Computed values

## La3CuSnSe7 (P63, hexagonal), -2.4% biaxial strain parallel to (0001)
r2SCAN results
strain energy: 4.656 meV/atom
average in-plane normal stress (+ tensile, − compressive): -1.013 GPa

## α-ZnP2 (P43212), +3% biaxial strain in the (001) plane
r2SCAN results
strain energy: 15.48 meV/atom
average in-plane normal stress (+ tensile, − compressive): 4.059 GPa

## Y6AlGaN2 (Fm-3m, cubic), sheared by +4.5% between the [110] and [001] axes
PET-OMat-S (machine-learned potential) results
strain energy: 8.682 meV/atom
shearing stress (τ): 2.861 GPa

## Al2PAs (P-4m2), -2.4% uniaxial strain along [001]
PBEsol results
strain energy: 2.903 meV/atom
uniaxial normal stress (compression negative): -1.735 GPa

## SbS (P-3m1, trigonal), sheared by +0.75% between the [11-20] and [0001] axes
r2SCAN+D3(BJ) results
strain energy: 0.048 meV/atom
shearing stress (τ): 0.137 GPa

## Li2BaTiO4 (I-42m, tetragonal), [001] axis strained by +1.5%, remaining dimensions unchanged
r2SCAN results
strain energy: 1.079 meV/atom
uniaxial normal stress (compression negative): 1.683 GPa

## ordered Ge0.5Si0.5C (R3m, rhombohedral), under uniaxial strain of -1% in the [0001] direction
GFN1-xTB (tight binding) results
strain energy: 1.474 meV/atom
uniaxial normal stress (compression negative): -3.902 GPa

## ordered Ge0.1Sn0.9 (R3m, rhombohedral), +3% (0001) biaxial strain, out-of-plane dimension fixed
SevenNet-l3i5 (machine-learned potential) results
strain energy: 11.97 meV/atom
average in-plane normal stress (+ tensile, − compressive): 1.693 GPa